Calculated properties

hexagonal Pb2 W1 (P6222) by DFT-PBE => mean density of states in a window of roughly ±0.2 eV centred on EF 0.724 states/eV per atom
Ta5NbC3N3 (Amm2), (010) surface, 13.6 Å film by DFT-PBEsol => mean density of states in a window of roughly ±0.2 eV centred on EF 0.345 states/eV per atom
rhombohedral cobalt aluminide(10-10) (R-3m), t_film = 4.6 Å by DFT-PBE => mean density of states in a window of roughly ±0.2 eV centred on EF 0.729 states/eV per atom, spin polarization near the Fermi level -23.13 %, highest spin magnetic moment among all atomic sites 1.419 μB
tetragonal Al2 Mn1 Ni1(110) (P4/mmm), t_film = 5.9 Å by DFT (r2SCAN) => mean density of states in a window of roughly ±0.2 eV centred on EF 0.432 states/eV per atom, spin polarization near the Fermi level -42.70 %, highest spin magnetic moment among all atomic sites 3.887 μB